formula	symmetry	case	theory	remark	result
C₆H₈N₂O₂	P2₁/c	at 3 GPa	HSE06+D3(BJ)	without LO-TO splitting	top zone-centre optical mode 3229 cm-1
Pb₃ZrTiSnO₉	Cm	-0.5% biaxial strain in the (010) plane	AM05	-	theoretical smallest direct gap 2.858 eV
C₄₈H₂₀I₄	P1̄	-	HSE06+D3(BJ)	doubtful	electron band mass 2.53 m_0
Lu₄AsTe₃	Cmmm	at 1.5 GPa	HSE12s	-	theoretical energy band gap 0.00 eV